First-principles data

- ZrTaC₂(112̄0) surface [R3̄m], film 8.0 angstroms in thickness: GGA-PBE electronic DOS in a window of about ±0.2 eV centered on the Fermi energy 0.287 states/eV per atom
- RuAl₂, (101̄0)-cut slab, thickness ≈ 15 Å, indexed as {211} in the underlying cubic cell, Ge substituted for the outermost Al: r²SCAN electronic DOS in a window of about ±0.2 eV centered on the Fermi energy 0.562 states/eV per atom
- PtCoOSe [R3m], (11-20) surface, 7.7 Å film: GGA-PBE electronic DOS in a window of about ±0.2 eV centered on the Fermi energy 0.718 states/eV per atom
- TaNbTc₂, (110)-cut slab, thickness ~9 Å, Zr replacing the outermost Ta atoms: GGA-PBEsol electronic DOS in a window of about ±0.2 eV centered on the Fermi energy 0.949 states/eV per atom
- PbSiGe2 [R3m], (11-20) surface, 6.3 Å film: GGA-PBE electronic DOS in a window of about ±0.2 eV centered on the Fermi energy 0.283 states/eV per atom
- rock-salt AlAs [Fm-3m], (001) surface, 7.9 Å film: MS2 electronic DOS in a window of about ±0.2 eV centered on the Fermi energy 0.511 states/eV per atom
- CoFe(112̄0) surface [R3̄m], film 7.6 angstroms in thickness: GGA-PBE electronic DOS in a window of about ±0.2 eV centered on the Fermi energy 1.232 states/eV per atom, spin polarisation of the electronic states near the Fermi level -66.32 %, maximum atom-resolved spin moment 2.916 Bohr magnetons
- Ti₂AlC MAX phase(101̄0) surface, film 5.3 angstroms in thickness: GGA-PBE electronic DOS in a window of about ±0.2 eV centered on the Fermi energy 0.840 states/eV per atom
- AgAuCuSn(112̄0) surface [P3m1], film 6.3 angstroms in thickness: PBE+D3 (remark: doubtful: the k-mesh, or the interpolation on it, may be too coarse) electronic DOS in a window of about ±0.2 eV centered on the Fermi energy 0.356 states/eV per atom
- nickel monoaluminide, (110)-cut slab, thickness ~12 Å, Fe replacing the outermost Al atoms: revPBE electronic DOS in a window of about ±0.2 eV centered on the Fermi energy 0.630 states/eV per atom, spin polarisation of the electronic states near the Fermi level -38.43 %, maximum atom-resolved spin moment 3.024 Bohr magnetons
- B2 CuZn(1 1 0) surface, film 12.4 angstroms in thickness: GGA-PBE electronic DOS in a window of about ±0.2 eV centered on the Fermi energy 0.281 states/eV per atom
- δ-tungsten mononitride(112̄0) surface, film 7.2 angstroms in thickness: GGA-PBE electronic DOS in a window of about ±0.2 eV centered on the Fermi energy 0.638 states/eV per atom
- cobalt monoboride(1 0 0) surface [Pnma], film 7.6 angstroms in thickness: GGA-PBEsol electronic DOS in a window of about ±0.2 eV centered on the Fermi energy 0.695 states/eV per atom
- fluorite-type LaH2 [Fm-3m]: r2SCAN+D4 electronic DOS in a window of about ±0.2 eV centered on the Fermi energy 0.300 states/eV per atom, average Fermi velocity 5.393 10⁵ m/s
- WGeSi, (100) film, about 8 Å thick: r²SCAN electronic DOS in a window of about ±0.2 eV centered on the Fermi energy 0.520 states/eV per atom
- CoNiGeSi(1 0 0) surface [P2₁], film 4.5 angstroms in thickness: GGA-PBE electronic DOS in a window of about ±0.2 eV centered on the Fermi energy 0.688 states/eV per atom
- Ti₂GeSi₃(1 0 0) surface [C2], film 4.2 angstroms in thickness: vdW-DF-cx electronic DOS in a window of about ±0.2 eV centered on the Fermi energy 0.656 states/eV per atom
- white tin (tin), (1 0 0) surface, film 8.9 angstroms in thickness: DFT-LDA electronic DOS in a window of about ±0.2 eV centered on the Fermi energy 0.535 states/eV per atom
- PdNiGeSi(1 0 0) surface [Pmn2₁], film 5.0 angstroms in thickness: GGA-PBE electronic DOS in a window of about ±0.2 eV centered on the Fermi energy 0.395 states/eV per atom
- titanium monosilicide [Cmmm]: WC electronic DOS in a window of about ±0.2 eV centered on the Fermi energy 0.565 states/eV per atom
- LiMg₂Pt(1 1 0) surface [Fm3̄m], film 4.5 angstroms in thickness: GGA-PBEsol electronic DOS in a window of about ±0.2 eV centered on the Fermi energy 0.545 states/eV per atom
- FeTi₂S₂Se₂(0 0 1) surface [C2/m], film 10.5 angstroms in thickness: GGA-PBEsol (remark: doubtful) electronic DOS in a window of about ±0.2 eV centered on the Fermi energy 0.525 states/eV per atom
- CuAl₃(0 1 0) surface [C2/m], film 5.6 angstroms in thickness: r²SCAN (remark: doubtful) electronic DOS in a window of about ±0.2 eV centered on the Fermi energy 0.374 states/eV per atom
- WMoSi₄(1 0 0) surface [C2/m], film 3.9 angstroms in thickness: GGA-PBEsol electronic DOS in a window of about ±0.2 eV centered on the Fermi energy 1.147 states/eV per atom